InGaZnO4 in a low-density amorphous state at 5.24 g/cm³, H atom (of a hydroxyl; nearest O at 0.975 and 1.92 Å; its O has Zn at 2.01 Å (which has 4 O), Zn at 2.06 Å (5 O), In at 2.45 Å (6 O)) at interstitial H (charge -1; as a hydroxyl; nearest metals Ga at 2.4 Å, Zn at 2.5 Å, Zn at 2.5 Å, In at 2.6 Å and In at 3.1 Å) by LAK on r²SCAN geometries (remark: such values missed their lab check, which had only other elements; a learned potential made the glass; metals trap two of the electrons, and in HSE06 such forms are almost never as stable as charge +1; includes a lasting rearrangement of the glass) → ²H QCC (C_Q) 0.257 MHz, quadrupole asymmetry parameter η 0.04